Calculated properties

r2SCAN gives the Cl<sub>4</sub>MgTl<sub>2</sub> (100) surface (space group C2/m) (thickness t = 11.6 Å) a computed direct band gap of 4.044 eV.
PBEsol gives AlCuNi<sub>6</sub> (space group P4/mmm) a DOS within ~0.4 eV of E<sub>F</sub> of 1.199 states/eV per atom, a spin polarization near E<sub>F</sub> of -32.11 % and a largest atomic spin magnetic moment of 0.471 μ_B.
PBEsol predicts that neutral V<sub>Ni</sub> (site 3 of 4) in InNi<sub>9</sub>Sn<sub>2</sub> (space group P4/mmm) (48-atom supercell) has a DOS within ~0.4 eV of E<sub>F</sub> of 1.056 states/eV per atom, a spin polarization near E<sub>F</sub> of -6.19 % and a largest atomic spin magnetic moment of 0.097 μ_B.
SevenNet-l3i5 (machine-learned potential) predicts that Hf<sub>4</sub>Mn<sub>3</sub>Ru<sub>5</sub>Ta<sub>4</sub> (space group P-43m) has a largest normal-mode wavenumber at the simulation cell's Brillouin-zone center of 194.5 cm-1 and an energy of mixing ΔE<sub>mix</sub> (reference states: HfTaMn<sub>2</sub> and HfTaRu<sub>2</sub>, both in space group Fm-3m) of -47.24 meV atom⁻¹.
TM predicts that F<sub>O</sub> (3-fold site) in Hf<sub>3</sub>O<sub>8</sub>Ti (space group P-43m) (1/16 substitution) (remark: doubtful: it includes the strain energy of another functional's geometry) has a ΔE<sub>sub</sub> of 0.8 eV.
vdW-DF-C09 gives LiSr4TaNb2O12 (space group I4/mmm) a computed energy band gap of 2.5 eV.
vdW-DF3-opt1 predicts that the CaSr<sub>3</sub>Zn<sub>2</sub> (110) surface (space group P4/mmm) (thickness t = 10.9 Å) has a vacuum work function of 2.9 eV.
HSE06 gives In2Al3N5 (space group R3m) a computed largest gap near E<sub>F</sub> of 2.123 eV and a computed HOMO-LUMO gap of 2.123 eV.